Computed values

Within transition-state theory on optB88-vdW//r2SCAN+rVV10 (no better than guessing on published processes), the initial uptake of bis(acetylacetonato)dicarbonylruthenium with no inhibitor on clean Pt(111) compared with amorphous SiO₂ with an OH density of 4.1 nm⁻² (precursor partial pressure 10 Pa) (remark: r2SCAN+rVV10 missed its lab check on sticking probabilities; first steps on ideal surfaces, not a film's selectivity; one patch of a glass that a learned potential made; the limits are for a further step that takes 1 s or no time; the slab has a lower form; this approach missed its lab check on selectivity; uptake on Pt(111) may be too high; uptake on SiO2 is rough) is found to have a lower estimate of log10 of the relative uptake rate, Pt(111) vs. SiO₂, at T = 150 °C of 0.0 and an upper bound for the uptake rate on Pt(111) relative to that on SiO₂, as log10, at 150 °C of 7.6.